Simulation summary

| crystal | system | theory | remark | core-level C 1s binding energy (from the vacuum level of the adsorbate-free surface, calibrated to one measured line) [eV] |
|---|---|---|---|---|
| α-quartz SiO2(10-10) with 7.6 vicinal ≡Si-OH per nm² | C atom (in C2H6In; bonded to 3 H and In; one of 2 alike) of the adsorbed product of the step O-H* + InMe3 → O-InMe2* + CH4, coverage 0.76 per nm² | PBEsol ΔSCF on r2SCAN+rVV10 geometries | its lab check passed, but had no case like this; the product may have lower forms | 289.45 |